Calculations on a short-circuited Pt(111)/wurtzite Al0.67Sc0.33N(0001)/Pt(111) capacitor (8-cation-layer monodomain film, zigzag-chain ordering of the minority cation, abrupt interfaces, face-centered cubic platinum strained to match) with RPBE on r2SCAN+rVV10 geometries (remark: not checked against measurements) yield an internal electric field along the film normal (positive along the polarization) of 1.9 MV/cm.
Calculations on F_O point defect in a-HfO2 sandwiched by Ru(0001) contacts (within the amorphous HfO2 layer, d = 9.1 Å from the electrode's outermost plane, interface 1, 3 Hf neighbours, 10.5×10¹³ cm^-2) with HSE06 hybrid DFT (remark: one site in one model; includes a wider rearrangement of the stack; run without spin; not checked against measurements) yield a formation energy with the electron reservoir at the electrode Fermi level and F2 and O2 molecules as the atomic reservoirs of -1.47 eV.
Calculations on thermal ALD growth of Ir on Ir(111) with the (η⁵-C5H5)Ir(CO)2 half-cycle followed by the (CH3)2NNH2 half-cycle (doses: 10 Pa for 2 s then 100 Pa for 10 s, with 5 s purges) with a mean-field microkinetic model on rev-vdW-DF2 (worse than guessing on published processes) (remark: this model missed its lab check; the precursor already loosens a ligand as it lands; the model has no sink for the precursor's carbon, so any that stays limits growth; no growth of Ir, with solid C favoured; that may be false, as this functional puts deposition too far uphill) yield a net Ir atom uptake per ALD cycle at 100 °C of 0.00 atoms/nm², a net Ir atom uptake per ALD cycle at 200 °C of 0.00 atoms/nm², a net Ir atom uptake per ALD cycle at 300 °C of 0.00 atoms/nm² and a net Ir atom uptake per ALD cycle at 400 °C of 0.00 atoms/nm².
Calculations on the AlCl(AsH3)⁻ + Cl dissociation channel of electron attachment to an isolated AlCl2(AsH3) molecule with CCSD(T)//ωB97X-D3(BJ) (remark: not checked against measurements) yield a 0 K thermochemical limit for the reaction of 3.08 eV.
Calculations on Zr(NMe2)4 adsorbed on bare W(110) (molecularly adsorbed at 0.88 per nm²) with r2SCAN+rVV10 (remark: this method missed its lab check; at best metastable, as a reacted form is lower in r2SCAN+rVV10) yield an adsorbate binding energy E_b (more negative = stronger binding) of -4.16 eV.
With ωB97M(2)//PBE0-D3(BJ), we obtain for the gas-phase reaction Sn(OEt)4 → Sn(OEt)3 + OEt (remark: not checked against measurements) a bond dissociation enthalpy, ΔH_298 of 323.0 kJ/mol.
With PBE0-D3(BJ) on r2SCAN+rVV10 geometries, we obtain for the reaction Si-C + NH3 → Si-NH2 + H-C of one molecule with one Si-C bond in amorphous SiBCN with 8% H (modelled as Si28B24N54C8H10) (at one 1.88 Å bond picked as typical, with the attacked Si bonded to 3 N and 1 C, and the leaving C to 1 B and 3 Si at angles of 77°, 99° and 115° to the bond) (remark: barely checked against measurements; the glass is a bond-switching model; other bonds change too; this glass's gap and easiest reactions may be those of defects; probably about 0.2 eV too low, to judge by coupled cluster on molecules; the highest of 2 saddles; the H passes by way of another atom; a higher saddle may lie on the way; the search may have missed a lower form; counted from a lower form of the glass) an E(TS) − E(free molecule) − E(empty glass) of 2.95 eV.
Calculations on the aqueous cleavage of the P-O bond of [PH(O)2-OPH(O)2]²⁻ by water (3 further explicit waters, in pure water, associative path) with ωB97M-V/SMD//B3LYP-D4 (remark: this method missed its lab check; continuum solvation is poor at so high a charge) yield a gas-phase electronic term ΔE‡_gas of the Gibbs energy of activation at 25 °C of 158.4 kJ/mol, an implicit solvation term in ΔG‡ (25 °C) of -20.3 kJ/mol, a ZPE part of the Gibbs barrier (25 °C) of -8.3 kJ/mol, a thermal enthalpy contribution to ΔG‡ at 25 °C of -0.4 kJ/mol and a ΔG‡ − ΔH‡ at 25 °C (entropic term, −TΔS‡) of -1.6 kJ/mol.
With r2SCAN-D4//ωB97X-D3(BJ), we obtain for GeH3(NH2) → GeH2(NH2) + H (gas phase) (remark: not checked against measurements) a BDE(0 K) of 3.27 eV.
With r2SCAN+rVV10 on rescaled rev-vdW-DF2 geometries, we obtain for one O atom filling a single Al vacancy 4.3 Å beneath the Al/Rh-terminated (110) facet of RhAl (off-site relaxation of O) (remark: the same calculation in rev-vdW-DF2 missed its lab check on pure metals) a reaction energy for substituting O for Al, consuming H2O(g) and releasing H2(g) and Al(s) of 5.53 eV.
With ωB97M-V/SMD//B3LYP-D4, we obtain for the aqueous cleavage of the Si-C bond of SiF3-CH3 (a cluster model of a low-k organosilicate) by HF2⁻ (4 further explicit waters, etchant at 1 mol/L, associative path) (remark: this method missed its lab check) a maximum Gibbs energy rise from the reactants or any minimum to a later transition state at 25 °C of 107.6 kJ/mol, a log10(k_Eyring/s⁻¹) per bond at 25 °C with 1 mol/L etchant of -6.1 and an Eyring log(k_2/M⁻¹ s⁻¹) per bond at 25 °C and infinite dilution of -6.1.
With rev-vdW-DF2, we obtain for the CH2C(C)CC(CH)CH2 adsorbate on Ru(10-15) a net QTAIM charge on the adsorbate of -1.31 e, an adsorbate-induced work function change, one adsorbate per 1.35 nm² of -0.31 eV and a maximum harmonic vibrational wavenumber of the adsorbate of 3087 1/cm.
Calculations on an interstitial silicon atom in hexagonal BN with r2SCAN+rVV10 with HSE06 band edges (remark: a lower state may be missing; the host's gap may be too narrow) yield a transition level ε(0/+) measured from the VBM of 2.58 eV, a transition level ε(0/+) measured down from the CBM of 2.93 eV, a transition level ε(-/0) measured from the VBM of 4.00 eV, a transition level ε(-/0) measured down from the CBM of 1.51 eV, a transition level ε(2-/-) measured from the VBM of 4.86 eV and a transition level ε(2-/-) measured down from the CBM of 0.66 eV.
With r2SCAN+rVV10 with PBEsol's Born charges and ε∞, we obtain for rutile-type TiO2 with 1 Pb and 2 Ta substituted on the Ti sublattice per 8-formula-unit cell (T = 0 K, single domain, strain fixed at the zero-stress geometry, most favorable configuration found, SG Cm, ideal rutile cell axes, a ≤ b) (remark: this method missed its lab check; the cell is polar, so this may be a frozen ferroelectric's response; undoped rutile TiO2 comes out much too soft) an average total (electronic + ionic) dielectric constant of 34.7, a static dielectric tensor component ε_aa of 31.1, a static dielectric constant along b of 31.1 and a static ε_r along c of 42.1.
With PBEsol ΔSCF on r2SCAN+rVV10 geometries, we obtain for a surface Hf atom (bonded to 6 O, and to F of the adsorbate; 1.6 Å below the adsorbate-free surface's top heavy atom; one of 2 alike) beside intact adsorbed BF3 on (-111)-oriented monoclinic HfO2 after surface hydroxylation (2.3 × 10¹⁴ terminal and 2.3 × 10¹⁴ bridging OH groups/cm²) (surface coverage 0.76 nm⁻²) (remark: its lab check passed, but had no case like this; less sure for a transition metal in a compound) a XPS chemical shift of Hf 4f7/2 from the substrate component of 0.38 eV.
Calculations on Mg2Hg (space group Pnma) (r2SCAN-relaxed structure, b < a < c) with DFT (PBEsol) yield a ballistic-limit conductance per cross-sectional area, current crossing the (001) plane of 0.622 ×10¹⁵ S/m², a ballistic-limit conductance per cross-sectional area, current crossing the (100) plane of 0.613 ×10¹⁵ S/m², a ballistic-limit conductance per cross-sectional area, current crossing the (010) plane of 0.592 ×10¹⁵ S/m², a ballistic-limit conductance per cross-sectional area, current crossing the (110) plane of 0.637 ×10¹⁵ S/m², a ballistic-limit conductance per cross-sectional area, current crossing the (101) plane of 0.610 ×10¹⁵ S/m² and a ballistic-limit conductance per cross-sectional area, current crossing the (011) plane of 0.617 ×10¹⁵ S/m².
With r2SCAN-D4/SMD//B3LYP-D4, we obtain for Si–O bond scission in aqueous Si(OH)3-OSi(OH)3, a molecular model of SiO2, by H2O with the aid of H3PO4 (associative pathway, 3 additional explicit waters, etchant concentration 1 mol/L) (remark: this method missed its lab check; a lower path may exist) a maximum Gibbs energy rise from the reactants or any minimum to a later transition state at 25 °C of 90.3 kJ/mol and a log10(k_Eyring/s⁻¹) per bond at 25 °C with 1 mol/L etchant of -3.0.
Calculations on a single N-for-O substitution in a low-density model of amorphous InGaZnO4 at 5.24 g/cm³ (O site, d(O–Ga) = 1.86, 1.90 Å and d(O–Zn) = 2.03, 2.27 Å in the defect-free cell, E_F = E_CBM, chemical potentials from ½N2 and ½O2) with DD-PBE0 (remark: a learned potential made the glass; not checked against measurements, and a related check on crystals missed; one site in one model; includes a lasting rearrangement of the glass) yield a defect formation energy, q = +1 of 6.84 eV.
With HSE06-D3(BJ)//r2SCAN+rVV10, we obtain for the reaction [C6H4N3]* + HfCp(NMe2)3 → NMe2* + [C6H4N3]Hf(C5H5)(NMe2)2 (HfCp(NMe2)3 = (cyclopentadienyl)tris(dimethylamido)hafnium) at a full inhibitor layer of benzotriazole (bound by benzotriazole + NH2* → C6H4N3* + NH3; 3.4 per nm²), less one molecule per cell, on amorphous Si3N4 with 4.3 NH2 and 4.3 NH per nm² (1.16 nm² cell) (remark: not checked against measurements; its edge-sharing tetrahedra may be unusually reactive; one patch of a glass that a learned potential made; the slab has a lower form) a ΔE_TS (vs. separated reactants) of 1.43 eV, an energy barrier with respect to the adsorbed state of 2.45 eV, a reaction energy from the separated reactants to the adsorbed products of -1.88 eV and an overall reaction energy, separated reactants to separated products of -0.71 eV.
Calculations on a two-atom system of uncharged Se and Tl in free space (lowest electronic state found, relative to the separated-atom limit) with scalar-relativistic MP2 (remark: not checked against measurements) yield a potential energy of interaction with the atoms 0.5 Å apart of 3286.0 eV, a potential energy of interaction with the atoms 0.6 Å apart of 1752.0 eV, a potential energy of interaction with the atoms 0.7 Å apart of 1013.8 eV, a potential energy of interaction with the atoms 0.8 Å apart of 614.5 eV, a potential energy of interaction with the atoms 0.9 Å apart of 377.7 eV and a potential energy of interaction with the atoms 1 Å apart of 234.1 eV.
Calculations on gaseous ZrCp(NH2)3⁺ (doublet, cation of: triamido(cyclopentadienyl)zirconium) with ωB97X-D3(BJ) yield a net atomic charge of zirconium in the Hirshfeld scheme of 0.71 e, a net Hirshfeld charge on the C₅H₅ ligand of 0.24 e, a minimum Hirshfeld fragment charge q(NH₂) of one amido ligand of -0.10 e, a maximum Hirshfeld group charge q(NH2) of an individual amido ligand of 0.25 e, an integrated spin density on the Zr atom (Hirshfeld partitioning) of -0.01 and a sum of Hirshfeld atomic spin populations over the Cp ligand of 0.18.
Calculations on the aqueous cleavage of the Si-O bond of Si(OH)2-O in the ring Si(OH)2O(SiH2O)3 (a cluster model of SiO2) by water (helped by H3PO4) (plus 3 explicit H2O, etchant conc. 1 M, proceeding associatively on a path other than the lowest found) with PBE0-D3(BJ)/SMD//B3LYP-D4 (remark: this method missed its lab check) yield a maximum Gibbs energy rise from the reactants or any minimum to a later transition state at 25 °C of 86.7 kJ/mol.
Calculations on Y-substituted wurtzite AlN (8.33% cation-site substitution) ((0001) growth plane, +1% biaxial strain, disorder represented by a single quasi-random Al44Y4N48 supercell) with DFT-LDA (remark: not checked against measurements) yield a lattice parameter a of 3.181 Å and a unit-cell parameter c of 4.945 Å.
Calculations on a complex of an interstitial hydrogen atom and a vacant tungsten site in 2H-WSe2 (2H polytype, at the measured lattice, charge -1, atom: W with 1 H at 1.86 Å and 6 Se at 2.53 to 2.55 Å, 1.9 Å from the defect) with PBEsol ΔSCF on r2SCAN geometries (remark: such values missed their lab check, which had only other elements; the ground state's spin is unsure) yield a change in tungsten 4f binding energy from its perfect-crystal value of -0.23 eV.
Calculations on the gas-phase reaction Si(NMe2) → Si + NMe2 with PBE0-D3(BJ) yield an interatomic distance from silicon to the nitrogen atom of the leaving ligand in the reactant of 1.710 Å, a Σ(Wiberg-Mayer bond orders) to the leaving ligand of 1.25, a relaxed force constant of the dissociating bond of 439 N/m, a q_Bader(leaving ligand) in the reactant of -0.75 e and a bond snapping energy (electronic, unrelaxed fragments) of 389 kJ/mol.
Calculations on Nd-substituted wurtzite GaN (4.17% cation-site substitution) (fully relaxed, single Ga46Nd2N48 SQS) with r2SCAN meta-GGA (remark: not checked against measurements) yield a longitudinal bulk acoustic wave velocity along the c axis, open circuit of 7.75 km s⁻¹.
With r2SCAN+rVV10, we obtain for an inhibitor layer of acetic acid (bound by AcOH + OH* → C2H3O2* + H2O) on amorphous Ta2O5 with 4.7 OH per nm² (1.27 nm² cell, 0.8 molecules per nm²) (remark: one patch of a glass that a learned potential made; the slab has a lower form) a θ_vdW of 0.16, a diameter of the largest gap in the layer of 10.2 Å and a mean height of the topmost atoms of the molecules above the surface of 0.7 Å.
With r2SCAN+rVV10, we obtain for an inhibitor layer of aniline (bound by aniline + OH* → C6H6N* + H2O) on model Ru native oxide: disordered RuO2 overlayer on Ru(0001), 3.8 OH per nm² (1.57 nm² supercell, coverage of 0.6 molecules/nm²) (remark: one patch of a glass that a learned potential made; sensitive to the site) a Φ of 5.19 eV.
Calculations on an isolated pair of neutral He and Fe atoms (lowest electronic state found) with scalar-relativistic r2SCAN yield a HOMO energy at 0.05 Å of -4.49 eV, a HOMO energy at 0.07 Å of -4.30 eV, a HOMO energy at 0.1 Å of -3.59 eV, a HOMO energy at 0.125 Å of -3.11 eV, a HOMO energy at 0.15 Å of -2.77 eV and a HOMO energy at 0.2 Å of -5.08 eV.
With r2SCAN-D4/SMD//B3LYP-D4, we obtain for Si–O bond cleavage in Si(OH)F2-OSiH3 (a cluster model of SiO2) by HF together with H3O⁺ in aqueous solution (3 extra explicit H2O, [preassociated etchant] = 1 M, associative mechanism) (remark: this method missed its lab check) a maximum Gibbs energy rise from the reactants or any minimum to a later transition state at 25 °C of 43.7 kJ/mol and a log10 of the pseudo-first-order Eyring rate constant per bond in s⁻¹ at 25 °C and 1 mol/L preassociated etchant of 5.1.
With a collision-limit estimate on ωB97M-V//PBE0-D3(BJ), we obtain for the gas-phase reaction SnMe3(NH2) → SnMe3 + NH2 (remark: not checked against measurements) a common logarithm of an upper bound on the high-pressure-limit rate constant in s⁻¹ at 200 °C of -18.0, a common logarithm of an upper bound on the high-pressure-limit rate constant in s⁻¹ at 300 °C of -11.8 and a common logarithm of an upper bound on the high-pressure-limit rate constant in s⁻¹ at 400 °C of -7.5.
With RPBE//rev-vdW-DF2, we obtain for the reaction NH* + O* → OH* + N* on Si-terminated C49-TiSi2(021) (axes a < c < b) (remark: the barrier may be too low, as DFT didn't follow the whole path) a reaction barrier referenced to the separately adsorbed reactants of 1.07 eV.